formula	space group	system	method	remark	defect formation energy [eV]
Y6As2PS3	P-1	neutral Y vacancy (next to 3 As and 3 S), 36-atom cell, from the pure elements	r²SCAN+SOC	doubtful: it includes the strain energy of another functional's geometry	2.73